DFT results

tetragonal RuRh2Pt (P4/mmm) was studied in r2SCAN, where its states at Fermi level with spin-orbit coupling equals 0.97 per eV per atom and its cohesive energy with spin-orbit coupling equals 5.48 eV/atom.